Compound & Space group & System & Theory & Remark & Result & experiment \\
\hline
Cu & - & (001) surface plane, 10.7 Å thick layer & revPBE & - & density of states within about 0.2 eV of the Fermi level 0.290 states/eV per atom & - \\
HfSe & P-6m2 & (11-20) surface, 3.5 Å film & LDA & doubtful: it includes the strain energy of another functional's geometry & surface energy 1.5 J/m² & - \\
Ti2N2ClBr & R3m & neutral N-on-Cl antisite (N_Cl), vs. pure elements, 24 atoms/cell & LDA & - & defect formation energy 5.2 eV & - \\
SnSiO4 & Cmmm & (010) surface plane, 9.7 Å thick layer & PBE & - & ionization potential 6.8 eV & - \\
CdZnO2 & - & film, in (11-20) orientation,, ~8 Å thick, indexed on the ordered crystal's axes, outermost Cd replaced by Hg & PBEsol & - & electron affinity 5.1 eV & - \\
InGaAs2 & P3m1 & (11-20) surface, 4.2 Å film & LDA & - & computed smallest direct gap 1.702 eV & Ga0.5In0.5As (alloy, F-43m): band gap 0.72 eV (polycrystal, 300 K, direct, n = 5e16 to 2.5e18 cm-3, photoconductivity) \\
Ge2SSe & Pmn21 & N substituting for S (N_S), substituted fraction x = 1/8 & rVV10 & - & substitution energy 2.3 eV & - \\
SnSiGeO6 & P1 & - & rigid-ion Morse (force field) & - & shear modulus (Hill average) 13.09 GPa; Young's modulus (Hill average) 29.48 GPa; highest zone-centre vibration of the computed cell 1003 cm⁻¹; Poisson's ratio (Hill average) 0.126; longitudinal speed of sound in a polycrystal 2.919 km/s; transverse speed of sound in a polycrystal 1.910 km/s & - \\